DFT results

tetragonal WSi₂, Al_Si center, 1 in 18; revPBE (remark: doubtful); electronic DOS in a window of about ±0.4 eV centered on the Fermi energy: 0.171 states/eV per atom
Ag₉Ga₂Sn (P-3, trigonal); r²SCAN; electronic DOS in a window of about ±0.4 eV centered on the Fermi energy: 0.297 states/eV per atom